DFT results

## LaZn5Ga7 in C2, neutral Zn vacancy (next to 7 Ga and 3 Zn), 26-atom cell, from the pure elements
DFT (LDA) results
remark: doubtful: it includes the strain energy of another functional's geometry
defect formation energy: 0.01 eV

## Li2CaThTe4 in P2/m, neutral Li vacancy (site 1 of 2), 32-atom cell, from the pure elements
DFT (r2SCAN) results
defect formation energy: 2.69 eV

## BaPtPdIn2 in P4/nmm, tetragonal, neutral V_Pd, relative to the pure elements, supercell of 30 atoms
DFT (r2SCAN) results
defect formation energy: 1.04 eV

## Bi in P63/mmc, hexagonal, neutral V_Bi, relative to the pure elements, supercell of 32 atoms
PBEsol+D3 results
remark: doubtful: it includes the strain energy of another functional's geometry
defect formation energy: 1.80 eV
experiment: Bi (rhombohedral, R-3m): vacancy formation energy 0.35 eV

## Na2AcYSe4 in P2/m, neutral Ac-on-Y antisite, 32-atom cell, from the pure elements
hybrid DFT (HSE06) results
remark: doubtful: it includes the strain energy of another functional's geometry
defect formation energy: -0.07 eV

## MgAu5Ag2 in C2/m, monoclinic, neutral V_Mg, relative to the pure elements, supercell of 32 atoms
PET-OMat-S (machine-learned potential) results
defect formation energy: 1.94 eV

## RuPtZnAl in F-43m, neutral Zn-on-Ru antisite, 32-atom cell, from the pure elements
DFT (PBEsol) results
remark: doubtful
defect formation energy: 0.28 eV

## Hf2TaMoSi2 in Pmc21, orthorhombic, neutral Mo_Hf (9-fold site), relative to the pure elements, supercell of 24 atoms
DFT (r2SCAN) results
defect formation energy: 1.95 eV